Computed values

α-cristobalite SiO<sub>2</sub>(101) with 4.9 Q³ silanols/nm², N atom (in C4H13N2Zr; bonded to 2 C and Zr; one of 2 alike) of the adsorbed product of the step O-Zr(NMe2)3* → O-ZrH(NMe2)2* + MeN=CH2 (earlier: Zr(NMe2)4 binds at O-H and loses NMe2 as HNMe2), adsorbate coverage of 0.61 per nm² by PBEsol ΔSCF on r2SCAN+rVV10 geometries (remark: not checked against measurements; the product may have lower forms) → core-level shift (CLS) of N 1s relative to N with 2 C and one Zr as bonded neighbours in the isolated Zr(NMe2)4 molecule 0.20 eV
amorphous form of Ga<sub>2</sub>O<sub>3</sub>, O atom (bonded to 3 Ga at 1.86 to 1.91 Å), defect-free, melt-quenched sample 3 by DFT (r2SCAN) (remark: such values missed their lab check; a learned potential made the glass) → C_Q (e²qQ/h) of ¹⁷O 6.40 MHz, EFG asymmetry parameter η 0.17
tetragonal (P42/nmc) Hf0.5Zr0.5O2 with Gd on 18.8% of the cation sites and compensating vacancies on 4.69% of the O sites, stress-free, one quasi-random Hf13Zr13Gd6O61 cell by DFT (PBEsol) (remark: not checked against measurements; the tetragonal cell is distorted, and is tetragonal only on average; nearer to cubic than to tetragonal) → ε<sub>∞</sub> (mean) 5.17
Be-doped m-ZrO<sub>2</sub> (P21/c), 3.12 cat% Be, with 1.56% compensating O vacancies, epitaxially strained to the (111) plane of the polar phase at +2% biaxial strain, in its own lowest-energy orientation, single Zr<sub>31</sub>BeO<sub>63</sub> SQS by DFT (r2SCAN) (remark: not checked against measurements) → smallest of the three pseudocubic lattice parameters 4.976 angstrom, intermediate pseudocubic lattice parameter 5.158 angstrom, longest edge of the pseudocubic cell 5.353 angstrom
gas-phase dissociative electron attachment e⁻ + TiCp2Cl → TiCpCl + Cp⁻ by PBE0-D3(BJ)//ωB97X-D3(BJ) (remark: not checked against measurements) → thermochemical threshold at 0 K 1.84 eV
BPSG oxide with atomic ratios B/Si = 3/14 and P/Si = 2/14 (simulation cell Si<sub>28</sub>B<sub>6</sub>P<sub>4</sub>O<sub>75</sub>), reaction P-O + H2O → P-OH + H-O of one molecule with one P-O bond, one typical site, bond length 1.57 Å, attacked P bound to 4 O, leaving O bound to 1 P and 1 Si with a bond angle of 127°, in the transition state by r2SCAN+rVV10 (remark: the glass is a bond-switching model; other bonds change too; the highest of 3 saddles; the H passes by way of another atom; a higher saddle may lie on the way) → internuclear distance r between the attacked phosphorus and the leaving oxygen 2.26 angstrom, P···O separation of the attacked centre and the guest molecule's O 1.60 angstrom, r(O_mol···H_transferred) 3.23 angstrom, O···H distance (leaving atom to transferred atom) 1.71 angstrom
the gas-phase dissociative electron attachment e⁻ + SiH(OEt)2 → Si(OEt)2⁻ + H by PBE0-D3(BJ)//ωB97X-D3(BJ) (remark: not checked against measurements) → thermochemical threshold at 0 K 1.87 eV
Al<sub>3</sub>Sc (Pm-3m), substitutional Ti on the Sc site at a superlattice intrinsic stacking fault on the (111) plane, displacement vector 1/3[-1-12] by DFT (r2SCAN) → titanium Bader net charge at the nearest site to the fault plane 0.96 e, d<sub>NN</sub>(Ti), site closest to fault plane 2.82 angstrom, Bader charge on Ti in the bulk-like region far from the fault 0.94 e, Ti nearest-neighbour distance far from the fault plane 2.85 angstrom, defect relaxation volume away from the fault, in the bulk-like region -7.0 Å^3
amorphous SiO<sub>2</sub> film between (111)-oriented platinum electrodes, O atom (bonded to 2 Si at 1.62 to 1.64 Å with an angle of 132°; 3.7 Å into the amorphous SiO2 from the electrode's outer plane) in a stack by LAK ΔSCF on r2SCAN geometries (remark: atoms' shifts narrowly missed their lab check; one small model of the interface; the stack has a lower, rebuilt form; the oxide's binding energies are probably too high) → oxygen 1s photoelectron binding energy E<sub>b</sub> below the Fermi level, calibrated to one experimental reference line 531.81 eV
one antimony atom on a suspended hexagonal BN single layer containing a double vacancy by r2SCAN+rVV10 (remark: this method missed its lab check) → binding strength at the deepest site, measured from the isolated atom (positive if bound) 5.79 eV, energy at the top of the pass-through barrier, relative to the atom far from the sheet -4.32 eV, ΔE at the most stable site vs. bulk Sb -3.00 eV, transition-state energy for passing through the sheet, relative to bulk Sb -1.53 eV, most favorable site energy, adatom on the perfect sheet as reference -5.63 eV, energy change from an adatom on the pristine sheet to the transition state for crossing the sheet -4.16 eV
gas-phase reaction Ta(NEt)Cl3 → Ta(NEt)Cl2 + Cl by r2SCAN-D4//PBE0-D3(BJ) → bond dissociation enthalpy at 298 K 478.5 kJ/mol
bare wurtzite ZnO(10-10), O atom (in ClMoO2; bonded to Mo, and to Zn of the surface) of the adsorbed product of the step MoO2Cl2 → MoO2Cl* + Cl*, coverage 0.75 per nm² by r2SCAN ΔSCF on r2SCAN+rVV10 geometries (remark: not checked against measurements; the product may have lower forms; less sure, as electrons probably drifted into a level that the hole pulls down) → O 1s BE shift (reference: O attached to Mo in MoO<sub>2</sub>Cl<sub>2</sub> vapor) -2.29 eV, electronic relaxation part of the oxygen 1s XPS shift, referenced to O attached to Mo in MoO<sub>2</sub>Cl<sub>2</sub> vapour -1.71 eV